Simulation summary

Calculations on Mg on Ga's site next to a vacancy of P in zinc-blende GaP (F-43m) (charge +1, spin 1/2, about C3v symmetry, nucleus: P with 3 Ga at 2.32 to 2.35 Å and 1 Mg at 2.46 Å, 4.65 Å from the atom with the most spin, mean of 3 alike) with HSE06 (remark: this charge is never the stable one; the isotropic part lacks core polarization) yield a principal ³¹P hyperfine value (smallest in size) of 0.18 MHz, a principal ³¹P hyperfine value (middle in size) of 0.48 MHz and a principal ³¹P hyperfine value (largest in size) of 12.7 MHz.
Calculations on Au substituting for In in zinc-blende InP (charge +1, spin 3/2, about Td symmetry, nucleus: P with 1 Au at 2.45 Å and 3 In at 2.58 Å, 2.45 Å from the atom with the most spin, mean of 4 alike) with HSE06 (remark: the ground state is unsure; the isotropic part lacks core polarization) yield a principal ³¹P hyperfine value (smallest in size) of 24.4 MHz, a principal ³¹P hyperfine value (middle in size) of 24.4 MHz and a principal ³¹P hyperfine value (largest in size) of 114 MHz.